## TiPt2H (#119), (001) surface plane
r2SCAN results
work function Φ: 4.57 eV

## Pt2PdSi (#140), (110) surface plane
r2SCAN results
work function Φ: 4.88 eV

## gamma-ZrH, (112) surface plane
r2SCAN+rVV10 results
work function Φ: 3.02 eV

## LiLa2Os (#225), (100) surface plane
r2SCAN+rVV10 results
work function Φ: 2.82 eV

## Ba2AuAl (P21/m), (10-1) surface
r2SCAN results
work function Φ: 2.58 eV

## PtAg2 (#164), (0001) surface plane
r2SCAN results
work function Φ: 4.70 eV

## ordered Cs0.5Na0.5Pd2Si2 (#38), (100) surface plane
r2SCAN results
work function Φ: 1.29 eV

## LaPd (#221), (110) surface plane
PBE results
work function Φ: 2.66 eV

## TiIrGe (#62), (112) surface plane
r2SCAN results
work function Φ: 4.65 eV

## ReOs (#51), (001) surface plane
PBE results
work function Φ: 4.90 eV

## LaNi2B2C (#139), (112) surface plane, NM calculation
r2SCAN results
work function Φ: 3.43 eV

## ThPd (Pnma), (210) surface
r2SCAN+rVV10 results
work function Φ: 3.38 eV

## tetragonal PtO, (101) surface plane
r2SCAN+rVV10 results
work function Φ: 5.63 eV

## PrCoGe (#129), (001) surface plane, NM calculation
r2SCAN results
work function Φ: 2.34 eV

## BaTh2Cu6 (#191), (0001) surface plane
r2SCAN results
work function Φ: 1.87 eV

## Mg2CuSb2 (I-42d), (100) surface
r2SCAN results
work function Φ: 4.54 eV